DFT results

[r2SCAN] SnNa5As3 (P21/c): electron mass 3° off the ab-plane normal = 0.16 m_e, effective electron mass m*_e (⊥ to that direction) = 0.14 m_e
[r2SCAN+rVV10] NbSeSCl2 (P-1): CB effective mass m_e* at 25° from the a* direction = 0.75 m_e, electron effective mass at 9° from the c axis = 2.6 m_e, electron effective mass at 2° from the normal to the ac plane = 6.5 m_e
[r2SCAN] CsCO (I4/mmm): electron effective mass in the ab plane = 0.48 m_e, electron effective mass m_e* along the c direction = 0.87 m_e
[r2SCAN+U] Ce7BBr12 (R-3): electron effective mass in the ab plane = 3.7 m_e, electron effective mass m_e* along the c direction = 1.4 m_e
[r2SCAN+U] Ce2O3 (P-3m1): electron effective mass in the ab plane = 3.4 m_e, electron effective mass m_e* along the c direction = 1.5 m_e
[r2SCAN+U] Mn2Y3Sb3O14 (R-3m): electron effective mass in the ab plane = 0.40 m_e, electron effective mass m_e* along the c direction = 0.46 m_e
[r2SCAN+U+rVV10] Fe2FrCl6 (C2): electron effective mass m_e* along the c direction = 4.6 m_e
[r2SCAN+U] UYCl6 (R-3): electron effective mass in the ab plane = 4.0 m_e, electron effective mass m_e* along the c direction = 4.4 m_e